DFT results

- GaO (Imm2): DFT (PBEsol) V/N 15 Å^3/atom
- Ba₂Zn₄Al₂SiGe (Amm2): DFT-LDA V/N 20 Å^3/atom
- MgZrIrIn (F4̄3m), biaxial ε_∥ = +3%, (001) plane: DFT (r2SCAN) V/N 18 Å^3/atom
- CdZnAl₄O₈ (F4̄3m): DFT-LDA V/N 10 Å^3/atom
- LiNi₂Si (Fm3̄m): AM05 V/N 10 Å^3/atom
- AgNiSb₂ (P3̄m1): vdW-DF-C09 V/N 20 Å^3/atom
- Cd₃ZnS₄ (P4̄m2): Stillinger-Weber (force field) V/N 23 Å^3/atom
- V3Nb3Pt2 (R32): SevenNet-0 (machine-learned potential) V/N 16 Å^3/atom
- Al₄CN₂O (I4̄2m), at 12 gigapascals: PET-OMAD-S (machine-learned potential) V/N 10 Å^3/atom
- GeSe₂ (C222₁): DFT (r2SCAN) V/N 31 Å^3/atom
- BaEu₄Cd (P4/mmm): HISS (remark: doubtful: it relaxed to a cell whose proportions differ from the given one's by over 8%) V/N 48 Å^3/atom
- LiYS2 (R-3m): PET-OMAD-S (machine-learned potential) V/N 20 Å^3/atom